Simulation summary

(110)-oriented copper with 5.6 × 10¹⁴ bromine atoms/cm² added to its bare surface, recoil ejection of Br from the surface, kick along the outward normal to the Br atom, which has 2 Br-Cu bonds to the surface and is outermost, 0.72 nm² cell at 0 K, one trajectory after a recoil of 3.989 eV | r²SCAN molecular dynamics | vertical rise Δz of Br at 17.16 fs 0.51 angstrom | vertical rise Δz of Br at 37.75 fs 1.05 angstrom | vertical rise Δz of Br at 62.96 fs 1.58 angstrom | vertical rise Δz of Br at 88.48 fs 2.02 angstrom | vertical rise Δz of Br at 123.79 fs 2.54 angstrom